Computed values

compound & space group & system & functional & result \\
\hline
indium vanadate-III & - & (100) plane strained biaxially by +0.75% & DD-r2SCANH & computed minimum direct energy gap 5.899 eV \\
Cu2ZnHfS4 & I-42m, no. 121 & (001) plane strained biaxially by +1.6% & HSE12s+SOC & computed minimum direct energy gap 2.495 eV \\
CaSO4 (calcium sulfate) & Pmn21, no. 31 & - & HSE06 & computed minimum direct energy gap 8.062 eV \\
Na3AsSe4 & I-42m, no. 121 & with the lattice vectors of Na3SbSe4 & WC & computed minimum direct energy gap 1.522 eV \\
AlPGeS & P3m1, no. 156 & with the lattice vectors of AlPSiS & optB88-vdW & computed minimum direct energy gap 1.920 eV \\
PSe2 & C2, no. 5 & - & r2SCAN+D3(BJ) & computed minimum direct energy gap 1.653 eV \\
CdZn5S4Se2 & P3m1, no. 156 & sheared by +6.75% between the [0001] and [11-20] axes & HSE06 & computed minimum direct energy gap 2.405 eV; E_strain 7.489 meV per atom; shear stress σ_s 1.615 GPa \\
TlHgInCl6 & P312, no. 149 & - & r2SCAN & computed minimum direct energy gap 3.197 eV \\